With MACE-MPA-0 (machine-learned potential), we obtain for Hf3RhFe2Al3 (P-62m) a volume of 16.0 Å³ per atom.
With PBEsol, we obtain for HfRuGa<sub>2</sub> (Cmcm) a volume of 16.0 Å³ per atom.